[GGA-PBEsol] Al2SbP (R3m): calculated smallest direct gap = 0.424 eV